Computed values

Crystal  System  Method  Remark  Electronic dielectric constant along a  Electronic dielectric constant ε_∞ along b  cc component of the high-frequency dielectric tensor ε_∞
MgO/CaO superlattice (rock salt, (001) orientation)  period of 2 + 2 cation planes, relaxed to zero stress, P4/nmm symmetry, axes a_pc ≤ b_pc  PBEsol on r2SCAN+rVV10 geometries  this method missed its lab check  3.69  3.69  3.57